Simulation summary

PBE run on ZnHfO3 (space group Cm) finished: average distance from the Zn site to its first coordination shell = 2.368 angstrom